{"formula": "4H-SiC", "case": "Os dopant on a Si site (OsSi), Si_k site, net magnetic moment 2 μB when the charge is +2 and 1 μB when it is +1", "xc": "HISS", "remark": "such barriers missed their lab check, and real ones can be far lower", "classical capture barrier from the configuration-coordinate curves (hole capture at charge +1) [eV]": 0.03, "Marcus capture barrier (hole capture at charge +1) [eV]": 0.03}
{"formula": "monoclinic HfO2", "case": "Sr dopant on a Hf site (SrHf), total magnetic moment 1 μB for q = +1 and 0 μB for q = 0, metastable configuration at q = 0", "xc": "HISS", "remark": "the host also self-traps holes; such barriers missed their lab check, and real ones can be far lower", "classical capture barrier from the configuration-coordinate curves (hole capture at charge 0) [eV]": 0.01, "Marcus capture barrier (hole capture at charge 0) [eV]": 0.02}
{"formula": "alpha-quartz SiO2", "sg": "P3221", "case": "S on O's site, net spin 0 μB at charge +2 and 1 μB at charge +1", "xc": "HSE06", "remark": "it has rearranged away from the named sites; the same atoms are lower as another defect; one vibration describes it poorly; such barriers missed their lab check, and real ones can be far lower", "classical capture barrier from the configuration-coordinate curves (hole capture at charge +1) [eV]": 0.89}
{"formula": "ZnGaInO4", "sg": "P2/m", "case": "P dopant on an O site (PO), cations ordered, O site, first shell of 3 In + 1 Zn with mean distance 2.12 Å, m_tot = 0 μB at q = +7 and 1 μB at q = +6, metastable (not lowest-energy) state at q = +7", "xc": "HSE06", "remark": "it has rearranged away from the named sites; one charge is never the lowest (negative U); an unsure charge correction; one vibration describes it poorly; from an extrapolated curve; such barriers missed their lab check, and real ones can be far lower", "classical capture barrier from the configuration-coordinate curves (electron capture at charge +7) [eV]": 0.17, "Marcus capture barrier (electron capture at charge +7) [eV]": 0.14, "Marcus capture barrier (hole capture at charge +6) [eV]": 0.13}
{"formula": "bixbyite In2O3", "sg": "Ia-3", "case": "vacancy of O, net spin 0 μB at charge +2 and 1 μB at charge +1", "xc": "HISS", "remark": "from an extrapolated curve; such barriers missed their lab check, and real ones can be far lower", "classical capture barrier from the configuration-coordinate curves (electron capture at charge +2) [eV]": 0.05, "Marcus capture barrier (electron capture at charge +2) [eV]": 0.06}
{"formula": "alpha-Al2O3", "sg": "R-3c", "case": "Se on O's site, net spin 1 μB at charge +5 and 0 μB at charge +4", "xc": "DD-r2SCAN", "remark": "it has rearranged away from the named sites; an unsure charge correction; such barriers missed their lab check, and real ones can be far lower", "classical capture barrier from the configuration-coordinate curves (hole capture at charge +4) [eV]": 0.09, "Marcus capture barrier (hole capture at charge +4) [eV]": 0.08}
{"formula": "monoclinic ZrO2", "sg": "P21/c", "case": "Rh on Zr's site, net spin 0 μB at charge -1 and 1 μB at charge -2", "xc": "DD-r2SCAN", "remark": "one charge is never the lowest (negative U); such barriers missed their lab check, and real ones can be far lower", "classical capture barrier from the configuration-coordinate curves (electron capture at charge -1) [eV]": 0.08, "Marcus capture barrier (electron capture at charge -1) [eV]": 0.02}
{"formula": "zinc-blende SiGe", "case": "H in an interstitial position (H_i), chemically ordered alloy, total spin moment of 0 μ_B in the +1 charge state and 1 μ_B in the 0 charge state, with the 0 state in a metastable geometry", "xc": "HISS", "remark": "one charge is never the lowest (negative U); from an extrapolated curve; such barriers missed their lab check, and real ones can be far lower", "classical capture barrier from the configuration-coordinate curves (electron capture at charge +1) [eV]": 0.32, "classical capture barrier from the configuration-coordinate curves (hole capture at charge 0) [eV]": 1.12}
{"formula": "wurtzite GaN", "sg": "P6_3mc", "case": "Rh dopant on a Ga site (RhGa), spin-polarized, total moment 2 μB at charge state 0 and 3 μB at charge state -1", "xc": "r²SCAN", "remark": "such barriers missed their lab check, and real ones can be far lower", "classical capture barrier from the configuration-coordinate curves (electron capture at charge 0) [eV]": 0.01, "Marcus capture barrier (electron capture at charge 0) [eV]": 0.01, "Marcus capture barrier (hole capture at charge -1) [eV]": 0.52}
{"formula": "sinoite (Si2N2O)", "case": "H in an interstitial position (H_i), spin-polarized, total moment 1 μB at charge state 0 and 0 μB at charge state -1", "xc": "DD-r2SCAN", "remark": "one charge is never the lowest (negative U); one vibration describes it poorly; such barriers missed their lab check, and real ones can be far lower", "classical capture barrier from the configuration-coordinate curves (electron capture at charge 0) [eV]": 1.42, "Marcus capture barrier (electron capture at charge 0) [eV]": 0.18, "classical capture barrier from the configuration-coordinate curves (hole capture at charge -1) [eV]": 1.56, "Marcus capture barrier (hole capture at charge -1) [eV]": 0.32}
{"formula": "β-Ga2O3", "sg": "C2/m", "case": "vacancy of Ga, on the Ga site with 4 O neighbours at a mean 1.84 Å, net spin 1 μB at charge -2 and 0 μB at charge -3, in a metastable form at charge -3", "xc": "HSE06", "remark": "one charge is never the lowest (negative U); an unsure charge correction; such barriers missed their lab check, and real ones can be far lower", "classical capture barrier from the configuration-coordinate curves (electron capture at charge -2) [eV]": 0.06, "Marcus capture barrier (electron capture at charge -2) [eV]": 0.07}
{"formula": "C", "sg": "Fd-3m", "case": "Be at a substitutional site (BeC), spin-polarized, total moment 2 μB at charge state 0 and 1 μB at charge state -1", "xc": "DD-r2SCAN", "remark": "the spin is unsure; the carrier changes its orbital on the way; from an extrapolated curve; such barriers missed their lab check, and real ones can be far lower", "classical capture barrier from the configuration-coordinate curves (hole capture at charge -1) [eV]": 1.06}